{"compound": "fluorite calcium fluoride", "system": "diffusion of Ca-site Sc via Ca vacancies, path: the lowest for long-range travel, charge -1", "method": "HSE06", "remark": "not checked against measurements", "activation barrier for hopping [eV]": 1.99, "migration volume (positive if pressure raises the barrier) [Å3]": 23.2, "strain derivative of the migration barrier for biaxial strain in the (001) plane (tensile positive), minimum over orientations [meV/%]": -206, "strain derivative of the migration barrier for biaxial strain in the (001) plane (tensile positive), maximum over orientations [meV/%]": -134, "(∂Em/∂ε)_min over orientations, uniaxial stress along [110], tension positive [meV/%]": -87, "max. dE_m/dε over orientations (uniaxial stress ∥ [110], tensile ε > 0) [meV/%]": 18}
{"compound": "trigonal diniobium nitride (Nb₂N)", "space_group": "P3̄1m, No. 162", "system": "migration of the Cd interstitial", "method": "optB86b-vdW on r2SCAN geometries", "remark": "not checked against measurements", "in-plane migration barrier, (001) plane [eV]": 1.36, "upper-bound activation energy for migration in three dimensions [eV]": 3.02, "formation energy of the highest transition state for Cd migration, referenced to bulk Cd [eV]": 8.61}
{"compound": "hexagonal tungsten carbide (WC)", "space_group": "P6̄m2, No. 187", "system": "vacancy-mediated In diffusion, W-site substitutional–vacancy pair, vacancy also on the W site", "method": "optB86b-vdW on r2SCAN geometries", "remark": "not checked against measurements; activation energies built on it missed their lab check", "in-plane migration barrier, (001) plane [eV]": 4.16, "upper-bound activation energy for migration in three dimensions [eV]": 4.16, "highest saddle-point energy for solute jumps, relative to the most stable solute–vacancy pair [eV]": 1.66}
{"compound": "diffusion of the pair of substitutional S and a vacancy on Al sites along the coincidence interface of Al-terminated θ-CuAl2(001) with TiN(001)", "system": "1:4 coincidence cell, rotation angle 0°, TiN strained by 0.3% and 0.3%", "method": "PBEsol", "remark": "the same calculation in r2SCAN missed its lab check; an idealized interface", "ΔEm ([010]) [eV]": 1.08, "ΔEm ([1̄00]) [eV]": 1.08, "minimum migration barrier over directions, relative to the bulk value [eV]": 0.22, "migration barrier in the easiest direction minus the bulk's, plus the segregation energy [eV]": -0.31}
{"compound": "Ti5Si3", "space_group": "P63/mcm", "system": "Mg migration by the vacancy mechanism, on Ti's site, paired with a vacancy of Ti", "method": "optB86b-vdW on r2SCAN geometries", "remark": "not checked against measurements; a structure wasn't relaxed in its final electronic state; activation energies built on it missed their lab check", "migration barrier Em (∥ [001]) [eV]": 2.79, "upper-bound activation energy for migration in three dimensions [eV]": 3.24, "highest saddle-point energy for solute jumps, relative to the most stable solute–vacancy pair [eV]": 1.48}
{"compound": "orthorhombic dimolybdenum carbide (Mo₂C)", "space_group": "Pbcn, No. 60", "system": "migration of the Zn interstitial, a < c < b", "method": "r2SCAN", "remark": "not checked against measurements", "migration barrier Em (∥ [001]) [eV]": 1.50, "migration barrier in all three dimensions [eV]": 2.38, "formation energy of the highest transition state for Zn migration, referenced to bulk Zn [eV]": 5.86}
{"compound": "anatase TiO2", "space_group": "I41/amd", "system": "La migration by the interstitial mechanism, path: the lowest for long-range travel within one plane, charge +3", "method": "PBEsol", "remark": "not checked against measurements", "activation barrier for hopping [eV]": 1.25}
{"compound": "hexagonal tantalum diboride (TaB₂)", "space_group": "P6/mmm, No. 191", "system": "vacancy-mediated vanadium diffusion, Ta-site substitutional–vacancy pair, vacancy also on the Ta site", "method": "optB86b-vdW on r2SCAN geometries", "remark": "not checked against measurements; activation energies built on it missed their lab check", "in-plane migration barrier, (001) plane [eV]": 5.53, "upper-bound activation energy for migration in three dimensions [eV]": 8.14, "highest saddle-point energy for solute jumps, relative to the most stable solute–vacancy pair [eV]": 4.15}
{"compound": "hexagonal hafnium diboride (HfB₂)", "space_group": "P6/mmm, No. 191", "system": "migration of the vanadium interstitial", "method": "optB86b-vdW on r2SCAN geometries", "remark": "not checked against measurements", "in-plane migration barrier, (001) plane [eV]": 1.26, "migration barrier in all three dimensions [eV]": 1.32, "true interstitial energy above the ground-state configuration on a host lattice site [eV]": 0.51, "migration barrier for purely interstitial diffusion, without occupying a host lattice site [eV]": 0.75}
{"compound": "hexagonal tantalum disilicide (TaSi₂)", "space_group": "P6₂22, No. 180", "system": "vacancy-mediated Rh diffusion, Ta-site substitutional–vacancy pair, vacancy also on the Ta site", "method": "r2SCAN", "remark": "not checked against measurements; an upper bound; a lower path may be missing; activation energies built on it missed their lab check", "migration barrier in all three dimensions [eV]": 5.60, "highest saddle-point energy for solute jumps, relative to the most stable solute–vacancy pair [eV]": 3.77}
{"compound": "hexagonal Ta₂AlC", "space_group": "P6₃/mmc, No. 194", "system": "vacancy-mediated Ge diffusion, Al-site substitutional–vacancy pair, vacancy also on the Al site", "method": "RPBE on r2SCAN geometries", "remark": "not checked against measurements; activation energies built on it missed their lab check", "in-plane migration barrier, (001) plane [eV]": 0.70, "highest saddle-point energy for solute jumps, relative to the most stable solute–vacancy pair [eV]": 0.43}
{"compound": "hexagonal zirconium diboride (ZrB₂)", "space_group": "P6/mmm, No. 191", "system": "migration of the In interstitial", "method": "r2SCAN", "remark": "not checked against measurements; a lower path may be missing", "in-plane migration barrier, (001) plane [eV]": 4.02}